Calculated properties

At the AM05 level, an In_Hg center (site 1 of 2) in ordered Mg0.25Hg0.75Se in No. 121 (site fraction 1/12) shows a substitution energy of -0.21 eV.

At the DFT-HSE06 level, a Pb_Mg center in AgMgBa in No. 62 (site fraction 1/8) shows a substitution energy of -0.83 eV.

According to DFT-PBEsol, a Pb_Mo center in beta-molybdenum diboride (site fraction 1/8) has a substitution energy of 7.26 eV.

At the DFT-HSE06 level, a Zr_Hf center in HfSb in No. 198 (site fraction 1/16) (remark: doubtful: it includes the strain energy of another functional's geometry) shows a substitution energy of -0.40 eV.

According to DFT-r2SCAN, a Re_Si center in HfCo2Si2 in No. 139 (site fraction 1/10) has a substitution energy of 3.46 eV.

At the DFT-r2SCAN level, a vanadium substitutional on titanium (14-fold site) in Mn4NbTi3 in No. 47 (site fraction 1/12) shows a substitution energy of -0.12 eV.

According to DFT (LDA), a Mn_Cd center (site 4 of 5) in HgCd5Te6 in No. 1 (site fraction 1/10) (remark: doubtful: it includes the strain energy of another functional's geometry) has a substitution energy of 0.96 eV.

At the optB86b-vdW level, a Sn_Se center (site 2 of 3) in enargite-type copper selenophosphate (site fraction 1/16) (remark: doubtful: it includes the strain energy of another functional's geometry) shows a substitution energy of 1.14 eV.

According to r²SCAN+SOC, W substituting for Si in CsCl-type RuSi in Pm-3m (1 in 16) has a substitution energy of 2.99 eV.

At the DFT-PBEsol level, a Ge_Si center in SnPd5Si in No. 123 (site fraction 1/4) shows a substitution energy of 0.70 eV.

At the MACE-MPA-0 (machine-learned potential) level, an Ir_Co center in CoMgGe in No. 129 (site fraction 1/8) shows a substitution energy of -0.50 eV.

At the DFT-HSE06 level, Zn substituting for Al (site 2 of 3) in GaAl3As4 in P3m1 (1 in 12) shows a substitution energy of 1.52 eV.

According to DFT-r2SCAN, a Co_Ni center in NiCa4O6 in No. 167 (site fraction 1/4) (remark: doubtful: the run may have ended in a false, metastable or unconverged electronic or spin state) has a substitution energy of -0.18 eV.

At the MS-B86bl level, a Na_Al center (site 2 of 3) in Al6Fe in No. 63 (site fraction 1/24) (remark: doubtful: it includes the strain energy of another functional's geometry) shows a substitution energy of 1.59 eV.

At the DFT-r2SCAN level, P substituting for S in KHS in Cmcm (1 in 8) shows a substitution energy of 2.71 eV.

At the r²SCAN+rVV10 level, Zn substituting for Ni in SrCuNiP2 in I-4m2 (1 in 5) shows a substitution energy of 0.80 eV.